Simulation summary

* AsCl₂Br (space group P1): HSE06+D3(BJ) frequency of the lowest Γ-point optical mode (negative values denote imaginary frequencies) 47.49 cm-1
* ordered In₀.₅Al₀.₅P₀.₅As₀.₅ (space group Pmm2), biaxial ε_∥ = -2.4%, (010) plane: r2SCANh calculated minimum direct energy gap 1.919 eV